Computed values

formula; space group; case; functional; strain energy per atom [meV per atom]; mean in-plane stress (negative in compression) [GPa]
diindium trioxide (In2O3); C2/m, monoclinic; +3% (001) biaxial strain; MACE-MPA-0 (machine-learned potential); 6.780; 2.485